First-principles data

When Ti substituting for Ni at the coincidence interface of Si-terminated NiSi2(111) with O-terminated α-quartz SiO2(0001) (A = 0.88 nm² per solute, coincidence lattice of 7:4 surface meshes, azimuthal rotation 19.1°, SiO2 strained by 2.4% and 2.4%) is calculated with r²SCAN (remark: not checked against measurements; an idealized interface, with no sites tried inside the SiO2; the partner has distorted; the two sides sheared, so it depends on the coverage; the conductor would break within itself first; the bare oxygen-rich face may have a lower form), the free-surface segregation energy from its most stable form, off the lattice sites beside an empty Ni site, in bulk NiSi2 (negative if bound) (solute on the NiSi2 fracture surface) is -3.15 eV.